Simulation summary

Within r²SCAN+rVV10, a sheet of WSSe in P3̄m1, No. 164 (4 layers) is found to have an IP of 4.7 eV. a double perovskite Sr₂CoReO₆(100) slab (11.2 Å film) was studied in PBE (remark: not the ground state), where its γ_surf equals 0.9 J m-2.